DFT results

Formula; Symmetry; Theory; rms vibrational amplitude of O in the a direction at 298 K [Å]; r.m.s. amplitude of vibration of oxygen parallel to the b axis at 298 K [Å]; Root-mean-square displacement of oxygen along the c axis at 298 K [Å]
zinc vanadium oxide (ZnV3O8); No. 45; r²SCAN+U; 0.097; 0.094; 0.104
calcium platinum oxide (CaPtO3); No. 62; r2SCAN meta-GGA; 0.081; 0.089; 0.081